{"formula": "BiPb2TaO6", "sg": "C2/m", "xc": "PET-OMat-S (machine-learned potential)", "volume [Å³ per atom]": 15.4}
{"formula": "monoclinic AgAu5", "sg": "#10", "case": "(001) in-plane biaxial strain of -1.2%", "xc": "PET-OMAD-S (machine-learned potential)", "volume [Å³ per atom]": 16.7}
{"formula": "monoclinic Mo2N3Ta", "sg": "#12", "case": "under 7.5 GPa", "xc": "PET-MAD-S 1.6 (machine-learned potential)", "remark": "doubtful: it relaxed to a cell whose proportions differ from the given one's by over 8%", "volume [Å³ per atom]": 10.1}
{"formula": "rhombohedral BiLiO3", "sg": "#167", "xc": "LDA", "volume [Å³ per atom]": 11.6}
{"formula": "rhombohedral CHfNZr", "sg": "#160", "xc": "LAK", "volume [Å³ per atom]": 12.5}
{"formula": "hexagonal BiIn2", "sg": "#191", "xc": "RPBE+SOC", "volume [Å³ per atom]": 31.7}
{"formula": "γ-N4Sn3", "case": "under 9 GPa", "xc": "PBEsol", "volume [Å³ per atom]": 12.5}
{"formula": "tetragonal Co8Mo3Ti", "sg": "#115", "case": "(001) in-plane biaxial strain of +1%", "xc": "EAM (force field)", "volume [Å³ per atom]": 13.2}